Calculated properties

compound & space group & case & functional & remark & result & measured \\
\hline
ordered Sn0.5Si0.5O2 & I41md & - & LDA & doubtful: it includes the strain energy of another functional's geometry & heat of formation -2.4 eV/atom & - \\
Au3In3Sb2 & Pmm2 & - & r2SCAN & - & computed bandgap 0.0 eV & - \\
Al2NP & R3m & - & PBE & - & a-axis lattice constant 3.483 Å; lattice parameter c 17.48 Å; density 2.684 g/cm³; ⟨d_NN⟩ 2.041 Å; shortest interatomic distance 1.913 Å & - \\
Al2CuPt & P4/mmm & iridium on the platinum site, 12.5% Ir & PBEsol & - & density of states within about 0.4 eV of the Fermi energy 0.268 states/eV per atom & - \\
CoCu5 & P2/m & - & PBEsol & - & a-axis lattice constant 4.384 Å; lattice constant b 2.473 Å; lattice parameter c 6.179 Å; density 9.338 g/cm³; ⟨d_NN⟩ 2.473 Å; β (conventional cell) 90.37 deg & - \\
WMo2C3 & P-6m2 & Nb substituting for Mo, 25% Nb & AM05 & - & density of states within about 0.4 eV of the Fermi energy 0.299 states/eV per atom & - \\
Pt5NiGe3Si & Amm2 & Sn substituting for Ge (7-fold site), 1 in 9 & PBEsol & - & density of states within about 0.4 eV of the Fermi energy 0.392 states/eV per atom & - \\
(010) AlGaS3 surface & C2/m & 5.4 Å film & HSE06@PBE & doubtful: the cells may differ in a second way, such as a distortion that only some of them made, so their differences needn't come from the stated change & computed minimum vertical band gap 2.971 eV & - \\
Cl2I2MnNi & Cm & nanosheet, 2 layers & LDA & doubtful & work function Φ 5.7 eV & - \\
Hg3Mg2STe4 & Cm & neutral sulfur-on-tellurium antisite (site 2 of 4), 30-atom cell & PBE & - & average outward displacement of the defect's nearest neighbors -0.218 Å; maximum atomic displacement in the host lattice 0.364 Å & - \\
Na2Te (disodium telluride) & Pnma & phosphorus on the tellurium site, 1 in 8 & PBE & - & a-axis lattice constant 7.854 Å; lattice constant b 4.761 Å; lattice parameter c 9.366 Å; ⟨d⟩ from the doped site to its 9 NNs 3.136 Å; volumetric strain based on volume per atom -2.563 % & - \\
MoNTi & P3m1 & neutral missing titanium atom, 27-atom cell & r2SCAN & - & average outward displacement of the defect's nearest neighbors 0.023 Å; maximum atomic displacement in the host lattice 0.059 Å & - \\
Cu & Fm-3m & Li substituting for Cu, 1 in 27 & PBE & doubtful: the k-mesh, or the interpolation on it, may be too coarse & density of states within about 0.4 eV of the Fermi energy 0.299 states/eV per atom & - \\
SrTe6Zr & Amm2 & nanosheet, 2 layers & vdW-DF-C09 & doubtful & work function Φ 4.5 eV & - \\
(110) LiMnPd2 surface & Fm-3m & 4.3 Å film & PBEsol & - & net spin moment 1.2 μB/atom & - \\
(110) ordered W0.8Mo0.2 surface & C2/m & 8.5 Å film & PBE & - & density of states within about 0.2 eV of the Fermi energy 0.783 states/eV per atom & - \\
AlBaGe & P-6m2 & - & revPBE+D3(BJ) & - & density of states within about 0.4 eV of the Fermi energy 0.524 states/eV per atom & - \\
Si3Ge5 & P-43m & neutral Si-on-Ge antisite (next to 4 Ge), 32-atom cell & PBEsol & - & computed max. energy gap near E_F 0.278 eV; computed electronic gap between occupied and empty levels 0.278 eV & - \\
AlAs3Ga2 & Imm2 & - & rSCAN & doubtful: it includes the strain energy of another functional's geometry & heat of formation -0.5 eV/atom & - \\
(11-20) ordered Ge2.5Si0.5C surface & P3m1 & 5.4 Å film & PBEsol & - & ⟨d_NN⟩ 2.096 Å; film thickness t from the outermost nuclear positions 4.719 Å; shortest interatomic distance 1.500 Å & - \\
(11-20) ordered Mg0.5Zn0.5O surface & R-3m & 7.6 Å film & PBE0@PBE & - & ionization potential 6.5 eV & - \\
(001) AgLuSe2 surface & P212121 & 13.4 Å film & r2SCAN & - & electron affinity (EA) 4.4 eV & - \\
monoclinic GaInO3 & C2/m & - & r²SCAN+rVV10 & - & computed max. energy gap near E_F 2.288 eV; computed electronic gap between occupied and empty levels 2.288 eV & band gap 3.3 eV (β-Ga2O3 type, approximate) \\
(100) ordered Ge0.5Si0.5O2 surface & Cmmm & 15.2 Å film & MACE-MPA-0 (machine-learned potential) & - & surface energy per unit area 1.1 J/m2 & - \\